DFT results

[PBEsol ΔSCF on r2SCAN+rVV10 geometries] silanol-terminated SiO2 (α-cristobalite, (101) face) with 4.9 single ≡Si–OH sites per nm², Hf atom (in C6H19AlHfN3O2; bonded to O and 3 N) of the adsorbed product of the step Al-O-H* + Hf(NMe2)4 → Al-O-Hf(NMe2)3* + HNMe2 (earlier: AlMe3 monomer binds at O-H and loses Me as CH4, then H2O replaces the grafted group's Me with OH, releasing CH4 (twice)), areal coverage of 0.61 per square nanometer (remark: its lab check passed, but had no case like this; its calibration, in a metal, may not carry over; the product may have lower forms; less sure for a transition metal in a compound): Hf 4f7/2 XPS peak position on a binding-energy scale zeroed at the adsorbate-free surface's vacuum level and calibrated with one measured line = 20.53 eV
[HSE06 ΔSCF on r2SCAN+rVV10 geometries] non-crystalline HfO2 carrying 6.7 OH per nm² of surface, surface Hf atom (bonded to 6 O, and to O of the adsorbate; 2.3 Å below the adsorbate-free surface's top heavy atom; one of 2 alike) beside intact adsorbed MeCHO, areal coverage of 0.84 per square nanometer (remark: its lab check passed, but had no case like this; one small patch, and a learned potential made the glass; its calibration, in a metal, may not carry over; a bond of the surface opens; less sure for a transition metal in a compound): Hf 4f7/2 XPS peak position on a binding-energy scale zeroed at the adsorbate-free surface's vacuum level and calibrated with one measured line = 20.96 eV
[r2SCAN ΔSCF on r2SCAN+rVV10 geometries] Si(100)-(2×1), with one NH2 and one H on each dimer, and every NH2 on the same side of the row, Hf atom (bonded to 4 Cl, and to 2 N of the surface) of intact adsorbed HfCl4, coverage 0.85 per nm² (remark: its lab check passed, but had no case like this; its calibration, in a metal, may not carry over; less sure, as electrons probably drifted into a level that the hole pulls down; less sure for a transition metal in a compound): Hf 4f7/2 XPS peak position on a binding-energy scale zeroed at the adsorbate-free surface's vacuum level and calibrated with one measured line = 21.21 eV
[HSE06 ΔSCF on r2SCAN+rVV10 geometries] β-Si3N4(0001) with 6.0 NH2 and 6.0 NH per nm², Hf atom (in C6H19HfN4; bonded to 3 N, and to 2 N of the surface) of the adsorbed product of the step N-Hf(NEtMe)3* + N2H4 → N-Hf(NEtMe)2(NHNH2)* + HNEtMe (earlier: Hf(NEtMe)4 binds at N-H and loses NEtMe as HNEtMe), coverage 0.67 per nm² (remark: its lab check passed, but had no case like this; its calibration, in a metal, may not carry over; the product may have lower forms; less sure for a transition metal in a compound): Hf 4f7/2 XPS peak position on a binding-energy scale zeroed at the adsorbate-free surface's vacuum level and calibrated with one measured line = 19.14 eV
[HSE06 ΔSCF on r2SCAN+rVV10 geometries] 4H-SiC(0001) surface with one OH bonded to each topmost Si atom, Hf atom (bonded to 4 I, and to 3 O of the surface) of intact adsorbed HfI4, areal coverage of 1.02 per square nanometer (remark: its lab check passed, but had no case like this; an idealized termination; its calibration, in a metal, may not carry over; less sure for a transition metal in a compound): Hf 4f7/2 XPS peak position on a binding-energy scale zeroed at the adsorbate-free surface's vacuum level and calibrated with one measured line = 21.73 eV
[RPBE ΔSCF on r2SCAN+rVV10 geometries] clean Si-Co-Si trilayer-terminated CoSi2(111), Hf atom (bonded to 4 Cl, and to Co and 2 Si of the surface) of intact adsorbed HfCl4, areal coverage of 0.91 per square nanometer (remark: its lab check passed, but had no case like this; its calibration, in a metal, may not carry over; at best metastable, as a reacted form is lower; less sure for a transition metal in a compound): EB(Hf 4f7/2) (EF = 0, calibrated to one experimental line) = 15.89 eV
[PBEsol ΔSCF on r2SCAN+rVV10 geometries] hydroxylated (0001) surface of hexagonal La2O3 with 10.0 OH groups per nm², Hf atom (in Cl3Hf; bonded to 3 Cl, and to 3 O of the surface) of the adsorbed product of the step O-H* + HfCl4 → O-HfCl3* + HCl, areal coverage of 0.83 per square nanometer (remark: its lab check passed, but had no case like this; one of several forms of this termination; the surface is metastable, as it has a lower form; its calibration, in a metal, may not carry over; the product may have lower forms; a little less sure, as it converged slowly; less sure for a transition metal in a compound): Hf 4f7/2 XPS peak position on a binding-energy scale zeroed at the adsorbate-free surface's vacuum level and calibrated with one measured line = 19.86 eV
[r2SCAN ΔSCF on r2SCAN+rVV10 geometries] bare (111)-oriented iridium surface, Hf atom (bonded to 4 I, and to 4 Ir of the surface) of intact adsorbed HfI4, areal coverage of 0.98 per square nanometer (remark: its lab check passed, but had no case like this; partly dissociated, with a bond stretched by over 18%; its calibration, in a metal, may not carry over; at best metastable, as a reacted form is lower; less sure for a transition metal in a compound): EB(Hf 4f7/2) (EF = 0, calibrated to one experimental line) = 15.49 eV
[RPBE ΔSCF on r2SCAN+rVV10 geometries] bare (0001)-oriented ruthenium surface, Hf atom (in C13H17HfO; bonded to O and 10 C, and to 2 Ru of the surface) of reacted Hf(MeCp)2Me(OMe) (split into C13H17HfO (on Ru) and CH3 (on Ru)), areal coverage of 0.63 per square nanometer (remark: its lab check passed, but had no case like this; its calibration, in a metal, may not carry over; other products may be lower; less sure for a transition metal in a compound): EB(Hf 4f7/2) (EF = 0, calibrated to one experimental line) = 15.65 eV
[PBEsol ΔSCF on r2SCAN+rVV10 geometries] hydroxylated α-Al2O3(0001) slab carrying 15.3 bridging OH groups per square nanometer of surface, Hf atom (in Br3Hf; bonded to 3 Br, and to 3 O of the surface) of the adsorbed product of the step O-H* + HfBr4 → O-HfBr3* + HBr, areal coverage of 0.73 per square nanometer (remark: its lab check passed, but had no case like this; its calibration, in a metal, may not carry over; the product may have lower forms; less sure for a transition metal in a compound): Hf 4f7/2 XPS peak position on a binding-energy scale zeroed at the adsorbate-free surface's vacuum level and calibrated with one measured line = 20.62 eV
[PBEsol ΔSCF on r2SCAN+rVV10 geometries] bare monoclinic ZrO2(-111), Hf atom (in C9H24HfN3; bonded to 3 N, and to 3 O of the surface) of the adsorbed product of the step Hf(NEtMe)4 → Hf(NEtMe)3* + NEtMe*, coverage 0.75 per nm² (remark: its lab check passed, but had no case like this; its calibration, in a metal, may not carry over; the product may have lower forms; less sure for a transition metal in a compound): Hf 4f7/2 XPS peak position on a binding-energy scale zeroed at the adsorbate-free surface's vacuum level and calibrated with one measured line = 20.87 eV
[HSE06 ΔSCF on r2SCAN+rVV10 geometries] bare GaN(10-10), Hf atom (in C6H18HfN3; bonded to 3 N, and to 2 N of the surface) of the adsorbed product of the step Hf(NMe2)4 → Hf(NMe2)3* + NMe2*, coverage 1.01 per nm² (remark: its lab check passed, but had no case like this; its calibration, in a metal, may not carry over; the product may have lower forms; less sure for a transition metal in a compound): Hf 4f7/2 XPS peak position on a binding-energy scale zeroed at the adsorbate-free surface's vacuum level and calibrated with one measured line = 21.27 eV
[PBEsol ΔSCF on r2SCAN+rVV10 geometries] O-terminated TiN(111) (1 ML of O on the sites of the next N layer, with H on one third of the O atoms), Hf atom (in C6H18HfN3; bonded to 3 N, and to O of the surface) of the adsorbed product of the step O-H* + Hf(NMe2)4 → O-Hf(NMe2)3* + HNMe2, areal coverage of 1.08 per square nanometer (remark: its lab check passed, but had no case like this; an idealized termination; its calibration, in a metal, may not carry over; the product may have lower forms; the hole is probably overscreened in this small cell; less sure for a transition metal in a compound): EB(Hf 4f7/2) (EF = 0, calibrated to one experimental line) = 15.73 eV
[r2SCAN ΔSCF on r2SCAN+rVV10 geometries] hydrogen-passivated Si0.5Ge0.5(100)-2×1 surface (one H on each dimer atom), Hf atom (bonded to 4 Cl and H) of intact adsorbed HfCl4, areal coverage of 0.82 per square nanometer (remark: its lab check passed, but had no case like this; one random arrangement of the alloy; its calibration, in a metal, may not carry over; less sure, as electrons probably drifted into a level that the hole pulls down; less sure for a transition metal in a compound): Hf 4f7/2 XPS peak position on a binding-energy scale zeroed at the adsorbate-free surface's vacuum level and calibrated with one measured line = 22.33 eV
[PBEsol ΔSCF on r2SCAN+rVV10 geometries] AlN(10-10) with one OH on each surface Al atom and one H on each surface N atom, Hf atom (in C6H18HfN3; bonded to 3 N, and to 2 O of the surface) of the adsorbed product of the step O-H* + Hf(NMe2)4 → O-Hf(NMe2)3* + HNMe2, areal coverage of 1.08 per square nanometer (remark: its lab check passed, but had no case like this; the surface is metastable, as it has a lower form; its calibration, in a metal, may not carry over; the product may have lower forms; less sure for a transition metal in a compound): Hf 4f7/2 XPS peak position on a binding-energy scale zeroed at the adsorbate-free surface's vacuum level and calibrated with one measured line = 19.38 eV
[RPBE ΔSCF on r2SCAN+rVV10 geometries] bare RuAl(110), Hf atom (bonded to 4 Cl, and to Al of the surface) of intact adsorbed HfCl4, coverage 1.00 per nm² (remark: its lab check passed, but had no case like this; its calibration, in a metal, may not carry over; at best metastable, as a reacted form is lower; less sure for a transition metal in a compound): EB(Hf 4f7/2) (EF = 0, calibrated to one experimental line) = 15.47 eV